First-principles data

r2SCAN+rVV10 predicts that the 57Fe Mössbauer resonance in C₁₄H₈BrFe₂NO₆S₂ in P1̄, #2 has a mean isomer shift against α-iron of -0.20 mm/s.
r²SCAN gives the 57Fe Mössbauer resonance in Fe₄NbTi₅ in P4/mmm, #123 a mean isomer shift against α-iron of -0.28 mm/s.
r²SCAN gives the 57Fe Mössbauer spectrum of V2FeRuAs2 in Pm a mean isomer shift against α-iron of -0.05 mm/s.
r2SCAN+rVV10 gives the 57Fe Mössbauer resonance in C₃FeO₃Se in P1̄, #2 a mean isomer shift against α-iron of -0.18 mm/s.